{"compound": "alpha-quartz silica", "space_group": "P3221", "system": "O–Zr complex (O_i–Zr_Si), charge -2, atom: Si with 5 O at 1.68 to 1.78 Å, 1.7 Å from the defect", "method": "DFT-r2SCAN", "ground-state Bader charge of Si [e]": 3.24, "Bader charge difference Δq of Si (defective minus pristine crystal) [e]": 0.01}